Calculated properties

* C in Fd-3m, O on C's site, charge -2, no free-carrier scattering, 1e20 defects/cm³: HSE06 (partly with r²SCAN force constants) + T-matrix and Boltzmann transport (remark: the same calculation in r2SCAN missed its lab check on dopants that give free carriers; from a small supercell, whose images affect the defect strongly) lattice thermal conductivity at 300 K (free paths limited by boundaries to 20 nm) 62.3 W/(m K), lattice thermal conductivity at 300 K (free paths limited by boundaries to 100 nm) 162 W/(m K), lattice thermal conductivity at 300 K (free paths limited by boundaries to 1000 nm) 319 W/(m K)
* α-cristobalite SiO2(101) with 4.9 single silanols per nm², reaction O-HfCl3* + H2O2 → O-HfCl2(OOH)* + HCl (co-reactant's ligand exchange; following O-H* + HfCl4 → O-HfCl3* + HCl; the grafted Hf is bonded to one O and one OH of the surface), 1.63 nm² cell: transition-state theory on HSE06-D3(BJ)//r²SCAN+rVV10 (remark: r2SCAN+rVV10 missed its lab check on barriers; the products lie above the transition state) log10 of the rate constant of crossing the barrier in s⁻¹ (from the adsorbed state, 300 °C) 5.1, log10 of the rate constant of crossing the barrier in s⁻¹ (from the adsorbed state, 400 °C) 6.0